GGA-PBEsol run on AgCo4Ni3 intermetallic (space group P3m1), -0.75% biaxial strain in the (0001) plane finished: density of states within about 0.2 eV of the Fermi energy = 1.031 states/eV per atom, spin polarization around the Fermi energy = -67.09 %, largest atomic spin magnetic moment = 1.717 μ_B, ΔE vs. the undeformed cell = 1.871 meV per atom, mean in-plane stress (negative in compression) = -3.677 GPa
OFR2 run on B2 FeSi finished: density of states within about 0.2 eV of the Fermi energy = 0.340 states/eV per atom, ⟨v_F⟩ = 1.710 10⁵ m/s
rMS-RPBEl run on La2Pd3CuSi4 (space group P-4m2) (remark: doubtful) finished: density of states within about 0.2 eV of the Fermi energy = 0.450 states/eV per atom
SCAN+rVV10 run on Co5Ni3 intermetallic (space group Cmmm), +0.75% uniaxial strain along [100] (remark: doubtful: the run may have ended in a false, metastable or unconverged electronic or spin state) finished: density of states within about 0.2 eV of the Fermi energy = 0.816 states/eV per atom, spin polarization around the Fermi energy = -67.61 %, largest atomic spin magnetic moment = 1.969 μ_B
HSE run on Ta3Ag (space group Pm-3n) finished: density of states within about 0.2 eV of the Fermi energy = 1.275 states/eV per atom, G_H = 15.29 GPa, Hill-averaged Young's modulus = 44.68 GPa, elastic constant C11 = 255.8 GPa, elastic constant C12 = 160.8 GPa, elastic constant C44 = 5.38 GPa
GGA-PBEsol run on La3Cu2Zn4 intermetallic (space group C2/m), +1.2% shear strain between [100] and [010] finished: density of states within about 0.2 eV of the Fermi energy = 0.765 states/eV per atom, ΔE vs. the undeformed cell = 0.252 meV per atom, stress in shear = 0.319 GPa
optB88-vdW run on CoAl5 intermetallic (space group P-62m) finished: density of states within about 0.2 eV of the Fermi energy = 0.673 states/eV per atom
HSE run on Hf2Ni2Au (space group P4/mbm) finished: density of states within about 0.2 eV of the Fermi energy = 0.359 states/eV per atom